{"formula": "pristine Rh(111)", "case": "surface Rh atom (bonded to 9 Rh, and to C of the adsorbate; 0.1 Å above the adsorbate-free surface's top heavy atom; one of 4 alike) beside intact adsorbed hexafluorobutadiene, coverage = 1.01/nm2", "xc": "PBEsol ΔSCF on r²SCAN+rVV10 geometries", "remark": "its lab check passed, but had no case like this", "Rh 3d5/2 binding energy (referenced to the Fermi level, calibrated to one measured line) [eV]": 307.12, "Rh 3d5/2 binding energy shift relative to the substrate peak [eV]": -0.09}